Calculated properties

amorphous indium zinc oxide (In:Zn = 1:1) with self-trapped holes forming a peroxide defect of charge +2, Fermi level at the conduction band minimum, against the perfect film
functional: HISS
remark: a learned potential made the glass; not checked against measurements, and a related check on crystals missed
standard deviation over sites at the top of the valence band of the formation energy (charge +2): 0.63 eV

δ-Al3Ni2, (10-11) single crystal, transport along [-12-10], fully diffuse surface scattering (p = 0)
functional: r2SCAN + a Boltzmann size-effect model
remark: not checked against measurements; its bulk resistivity comes from a calculation that missed its lab check
resistivity at 295 K for a film thickness of 5 nm: 14.9 μΩ cm
resistivity at 295 K for a film thickness of 10 nm: 10.1 μΩ cm
resistivity at 295 K for a film thickness of 20 nm: 7.40 μΩ cm

a free-standing (011) film of 8 cation layers cut from polar orthorhombic (Pca21) HfO2, polar axis c, with 1 × (F⁻ added on the positive face and H⁺ added on the negative face) per 37 Å² cell
functional: r2SCAN+rVV10
remark: not checked against measurements
cation sublattice layer spacing L7–L8 (L1 at the positive face of the polarization P): 1.603 angstrom

CrB-type HfAl (Cmcm), (011) top surface, current in that plane and perpendicular to [100], single crystal with fully diffuse surfaces
functional: r2SCAN + a Boltzmann size-effect model
remark: not checked against measurements; its bulk resistivity comes from a calculation that missed its lab check
resistivity of a 5 nm wide square wire at 295 K: 86.8 μΩ cm
resistivity of a 10 nm wide square wire at 295 K: 64.3 μΩ cm
resistivity of a 20 nm wide square wire at 295 K: 53.0 μΩ cm

non-crystalline Al2O3 with 7.2 surface OH groups per square nanometer, reaction O-[C3H9Si]* + Ru(EtCp)2 → O-Ru(EtCp)* + [C3H9Si]EtCp (Ru(EtCp)2 = bis(ethylcyclopentadienyl)ruthenium) at a full inhibitor layer of (dimethylamino)trimethylsilane (bound by SiMe3(NMe2) + H* → SiC3H9* + C2H7N; 2.7 per nm²), less one molecule per cell,, surface cell area 1.11 nm², p = 10 Pa
functional: transition-state theory on HSE06-D3(BJ)//r2SCAN+rVV10
remark: not checked against measurements; one patch of a glass that a learned potential made; the slab has a lower form; with estimated vibrations
log10 k_fwd (k_fwd in s⁻¹, adsorbed reactant) at 250 °C: -25.1

self-trapped holes (a peroxide at charge +2) in amorphous In-Ga-Zn oxide (In:Ga:Zn = 2:1:2), on atoms within a few Å of an O site at the top of the valence band, originally bonded to Zn at 1.85 Å, Zn at 1.90 Å, In at 2.11 Å, Fermi level at the conduction band minimum, against the perfect film
functional: HISS
remark: a learned potential made the glass; not checked against measurements, and a related check on crystals missed; one site in one model
formation energy in charge state +2: 3.35 eV

CHCHCHCO/Ru(0001)
functional: optB88-vdW//rev-vdW-DF2
remark: the same calculation in rev-vdW-DF2 missed its lab check
E_f [CH4(g)/H2O(g)/H2(g) reference]: 3.47 eV

gas-phase reaction Rh(acac)3 → Rh(acac)2 + acac, acac: acetylacetonate
functional: a collision-limit estimate on ωB97M-V//PBE0-D3(BJ) with Lindemann falloff
remark: not checked against measurements
log10 of the upper limit to the rate constant in s⁻¹ at 300 °C in 100 Pa of N2: -3.0

borophosphosilicate glass with three B and two P to 14 Si (modelled as Si28B6P4O75), one NO molecule, at one cell's bottleneck, in a ring of 5 Si, 3 B, 2 P and 10 O atoms, centred 1.93 Å from the nearest atom of the undisturbed glass, closest contact N to O 2.33 Å
functional: r2SCAN+rVV10
remark: the glass is a bond-switching model; the search can miss sites where the gas takes an electron or reacts
jump distance: 2.9 angstrom
maximum displacement of any glass atom between the initial and final states of the hop: 0.9 angstrom
migration energy E_m for that individual jump from its shallower side, computed with coarser settings: 0.39 eV
barrier height of that single hop above the lower of its two minima, at coarser numerical settings: 0.41 eV

Si(001)-(2×1)-H surface with the in-plane lattice strained −1.5% from its unstrained value, reaction Si3H8(g) + H* → SiH3* + Si2H6(g) (exchange with a surface group; the molecule's Si atom gives one of its own H atoms to the leaving group, and takes the surface's) at a surface Si atom, cell cross-section 2.29 nm² parallel to the surface
functional: r2SCAN+rVV10
remark: not checked against measurements
reactant adsorption energy (negative if bound): -0.41 eV
reaction energy from separated reactants to separated products: -0.23 eV
reaction energy ΔE, separated reactants → adsorbed products (before desorption): -0.51 eV
desorption energy of the gaseous product: 0.29 eV

non-crystalline Ta2O5 with 4.7 surface OH groups per square nanometer, reaction C4H9S* + H2O → BuSH + OH* at a full inhibitor layer of butanethiol (bound by BuSH + OH* → C4H9S* + H2O; 3.1 per nm²), surface cell area 1.27 nm², p = 10 Pa
functional: transition-state theory on r2SCAN+rVV10
remark: this method missed its lab check on layers' densities and losses; one patch of a glass that a learned potential made; the slab has a lower form
log10 k in s⁻¹ for the product desorption step at 250 °C: 11.4
lg of the reactive collision probability at the surface at 250 °C: -0.6

(0001) surface of β-Si3N4 bearing 6.0 NH2 and 6.0 NH per square nanometer, band of the N-H stretch of weakly hydrogen-bonded NH bonded to two Si (one mode per cell) at the reacting site before the step N-H* + Hf(NEtMe)4 → N-Hf(NEtMe)3* + HNEtMe, cell covering 1.5 square nanometres
functional: PBEsol
remark: not checked against measurements; rough, from few k-points
I_IR per cell (in-plane, x + y): 450 km/mol

wurtzite AlN, Sb at the Al position (Sb(Al)), q = -2, defect density 1×10²⁰ cm⁻³, RTA at 300 K, without phonon-carrier scattering
functional: HSE06 (partly with r2SCAN force constants) + T-matrix and Boltzmann transport
remark: the same calculation in r2SCAN missed its lab check on dopants that give free carriers; the defect's scattering is probably a little low; from a small supercell, whose images affect the defect strongly
phonon frequency at 50% cumulative lattice thermal conductivity: 5.8 THz
mean free path below which phonons carry 50% of the heat: 40 nm

AlRu (Pm-3m, cubic), glide on (110) with slip vector 1/2[1-11], biaxially compressed by 2% in the plane
functional: RPBE on r2SCAN geometries
remark: not checked against measurements
unstable stacking energy, atoms relaxed laterally as well as along the fault normal: 884 mJ/m²

TiN(111) with a mixed O/OH termination (O:OH = 2:1) filling all sites of the next N layer, N atom (bonded to 3 Ti of the surface) of adsorbed atomic N, coverage = 1.08/nm2
functional: RPBE ΔSCF on r2SCAN+rVV10 geometries
remark: not checked against measurements; an idealized termination; a bond of the surface opens
E_B(N 1s) + Φ(adsorbate-free surface) − E_B(N 1s of N bonded to 3 H in gas-phase NH3): -6.20 eV

Al4NiLu (Cmcm, orthorhombic), after r2SCAN structural relaxation, unit cell with a < c < b
functional: PBEsol + Boltzmann transport with a constant mean free path
remark: the same calculation in r2SCAN missed its lab check; so anisotropic that a polycrystal's value can lie far from the mean
initial slope dρ_H/dB of the ordinary Hall resistivity for B ∥ a at 295 K (negative if electron-like): 2.90 ×10⁻¹⁰ m³/C
low-field ordinary Hall constant at 295 K for a field applied along the b direction (positive if hole-like): 2.13 ×10⁻¹⁰ m³/C
low-field ordinary Hall coefficient R_H at 295 K for B ∥ c: 1.89 ×10⁻¹⁰ m³/C
directional mean of the ordinary Hall coefficient for ω_cτ ≪ 1 at 295 K (R_H < 0 for electrons): 2.31 ×10⁻¹⁰ m³/C